First-principles data

Within HSE12s, Mg2SnGe2O8 (space group C2/m) is found to have an electron effective mass of 0.34 m_e.
monoclinic Sr2PbS3 (space group C2/c) was studied in BLYP (remark: doubtful), where its electron effective mass equals 0.79 m_e.
Within r²SCAN-L, monoclinic ordered GaSe0.75S0.25 (space group C2/m) is found to have an electron effective mass of 0.19 m_e.
Within DFT (LDA), orthorhombic CsZnTlF4 (space group Fmm2) is found to have an electron effective mass of 0.55 m_e.